Crystal	Symmetry	Theory	Remark	Result
Ag2GeSe2S	Cmc2_1, no. 36	r2SCAN+rVV10	-	equilibrium morphology flatness 1.42; fraction of the Wulff shape covered by the predominant {hkl} family 38 %; Wulff-averaged surface energy 0.345 J/m2
MgCd2O3	Cmc2_1, no. 36	r2SCAN meta-GGA	-	equilibrium morphology flatness 1.07; Wulff-averaged surface energy 1.17 J/m2; E_form (5 nm NP) -1.615 eV/atom
Ag4HgGe2S7	Cc	r2SCAN+rVV10	-	equilibrium morphology flatness 1.124
CaZrV2O8	I-4m2	r2SCAN+rVV10	-	equilibrium morphology flatness 1; fraction of the Wulff shape covered by the predominant {hkl} family 73 %; Wulff-averaged surface energy 0.91 J/m2; E_form (5 nm NP) -3.001 eV/atom; equilibrium crystal shape (ECS) sphericity Ψ 0.819
Hg5TeS4	P3m1, no. 156	r2SCAN+rVV10	with most of the surface rearranged	equilibrium morphology flatness 1; Wulff-averaged surface energy 0.28 J/m2
bromellite (beryllium oxide)	-	r2SCAN meta-GGA	-	equilibrium morphology flatness 1; fraction of the Wulff shape covered by the predominant {hkl} family 35.2 %; Wulff-averaged surface energy 1.94 J/m2
CuNbO3	C2/m	r2SCAN+U	-	equilibrium morphology flatness 1.08; fraction of the Wulff shape covered by the predominant {hkl} family 45 %; E_form (5 nm NP) -2.172 eV/atom; equilibrium crystal shape (ECS) sphericity Ψ 0.88
Mg3WN4	Pmn2_1, no. 31	r2SCAN+rVV10	-	equilibrium morphology flatness 1.161; Wulff-averaged surface energy 1.62 J/m2